{"compound": "[Ba(H3SiO4)(H2O)8]⁺ dissolved in water", "system": "capped square antiprismatic, singlet, ligand bound by 1 OH, protonated at O ×2 and coordinated O; ligand, in any protonation state: silicate", "method": "B3LYP-D4/C-PCM with 12 explicit outer waters", "mean bond length from Ba to the ligand's OH [Å]": 2.937, "mean Ba–O(aqua) distance [Å]": 2.900, "number of solute–outer water hydrogen bonds with the solute as donor": 12, "number of hydrogen bonds donated to the solute by outer-shell water molecules": 6}